First-principles data

formula; space group; case; experimental value; theory; result
FeNbTe; F-43m; -; -; r²SCAN+rVV10; "calculated density 8.80 g/cm3; signed distance to the hull of all other phases (positive above) 408 meV atom⁻¹; cohesive energy 4.67 eV per atom; Fermi-level density of states 0.78 per eV per atom"
B7H36P7Si6; R3m; -; -; r²SCAN; "calculated density 0.92 g/cm3; signed distance to the hull of all other phases (positive above) 31 meV atom⁻¹; cohesive energy 3.30 eV per atom"
InIrO; P4/nmm; -; -; r²SCAN; "calculated density 11.57 g/cm3; signed distance to the hull of all other phases (positive above) 476 meV atom⁻¹; cohesive energy 4.72 eV per atom; Fermi-level density of states 0.60 per eV per atom"
RuSbTc5; P2_1/m; -; -; r²SCAN; "calculated density 10.77 g/cm3; signed distance to the hull of all other phases (positive above) 79 meV atom⁻¹; cohesive energy 5.73 eV per atom; Fermi-level density of states 0.81 per eV per atom"
Pb3Se4; P2; -; -; r²SCAN+rVV10; "calculated density 7.74 g/cm3; signed distance to the hull of all other phases (positive above) 16 meV atom⁻¹; cohesive energy 3.43 eV per atom"
C19Ti12W16; R3m; -; -; r²SCAN; "calculated density 11.62 g/cm3; signed distance to the hull of all other phases (positive above) 33 meV atom⁻¹; cohesive energy 7.53 eV per atom; Fermi-level density of states 0.33 per eV per atom"
Li2C2O4·8H2O; P-1; -; -; r²SCAN+rVV10; "calculated density 1.69 g/cm3; cohesive energy 4.03 eV per atom"
Si3V5; P6_3/mcm; NSP calculation; Si3V5 (hexagonal, Mn5Si3 type, P63/mcm): density 5.27 g/cm³ (phase marked (C) in the table); r²SCAN; "calculated density 5.41 g/cm3; cohesive energy 5.24 eV per atom; Fermi-level density of states 0.838 per eV per atom"
Bi2O4Sn; P2_1/c; -; -; r²SCAN+rVV10; "calculated density 8.39 g/cm3; signed distance to the hull of all other phases (positive above) 334 meV atom⁻¹; cohesive energy 4.02 eV per atom; Fermi-level density of states 0.20 per eV per atom"
Tl2HgCd3Te5; Cm; -; -; r²SCAN+rVV10; "calculated density 7.02 g/cm3; signed distance to the hull of all other phases (positive above) 31 meV atom⁻¹; cohesive energy 2.37 eV per atom"
AlGeMgN3; Pna2_1; -; -; r²SCAN; "calculated density 4.08 g/cm3; signed distance to the hull of all other phases (positive above) 13 meV atom⁻¹; cohesive energy 4.95 eV per atom"
CaCuS2Sn; P2_1/m; -; -; r²SCAN; "calculated density 4.48 g/cm3; signed distance to the hull of all other phases (positive above) 48 meV atom⁻¹; cohesive energy 4.16 eV per atom; Fermi-level density of states 0.06 per eV per atom"
Mn3ScSi; P4/nmm; -; -; r²SCAN; "calculated density 5.02 g/cm3; signed distance to the hull of all other phases (positive above) 44 meV atom⁻¹; cohesive energy 4.04 eV per atom; Fermi-level density of states 0.53 per eV per atom"
MgMn2Rh2P4; P21/m; -; -; r²SCAN+rVV10; "calculated density 5.77 g/cm3; signed distance to the hull of all other phases (positive above) 155 meV atom⁻¹; cohesive energy 4.43 eV per atom; Fermi-level density of states 0.42 per eV per atom"
SrHf2CoP4; R-3m; -; -; r²SCAN; "calculated density 6.79 g/cm3; signed distance to the hull of all other phases (positive above) 92 meV atom⁻¹; cohesive energy 5.20 eV per atom; Fermi-level density of states 0.26 per eV per atom"
Mn3MoN4; C2/m; -; -; r²SCAN; "calculated density 6.86 g/cm3; signed distance to the hull of all other phases (positive above) 3 meV atom⁻¹; cohesive energy 4.92 eV per atom; Fermi-level density of states 0.15 per eV per atom"
CoNiO4Y; Pnma; -; -; r²SCAN+U; calculated density 6.10 g/cm3
W2MoO7; P1; -; -; r²SCAN; "calculated density 8.30 g/cm3; signed distance to the hull of all other phases (positive above) 64 meV atom⁻¹; cohesive energy 6.29 eV per atom; Fermi-level density of states 0.24 per eV per atom"
As2Ba2Ni; C2/m; -; -; r²SCAN; "calculated density 5.90 g/cm3; signed distance to the hull of all other phases (positive above) 116 meV atom⁻¹; cohesive energy 3.85 eV per atom; Fermi-level density of states 0.47 per eV per atom"
Sc2SeTe2; C2/m; -; -; r²SCAN+rVV10; "calculated density 5.08 g/cm3; signed distance to the hull of all other phases (positive above) 17 meV atom⁻¹; cohesive energy 4.83 eV per atom"
Al3Er2N5; R-3m; -; -; r²SCAN; "calculated density 7.79 g/cm3; signed distance to the hull of all other phases (positive above) 371 meV atom⁻¹"
F7NbSc; P4_2/mnm; -; -; r²SCAN+rVV10; "calculated density 3.55 g/cm3; signed distance to the hull of all other phases (positive above) 51 meV atom⁻¹; cohesive energy 5.58 eV per atom"
Co3Ge; Cmcm; -; -; r²SCAN; "calculated density 9.17 g/cm3; signed distance to the hull of all other phases (positive above) 60 meV atom⁻¹; cohesive energy 4.51 eV per atom; Fermi-level density of states 0.55 per eV per atom"
BO3Ti; C2/c; -; -; r²SCAN+U; "calculated density 3.73 g/cm3; signed distance to the hull of all other phases (positive above) -44 meV atom⁻¹"